Simulation summary

elpasolite-type K2LiFeF6
functional: r²SCAN+U, Reuss's bound at 300 K
Reuss bulk modulus at 300 K by r2SCAN+U: 46.2 GPa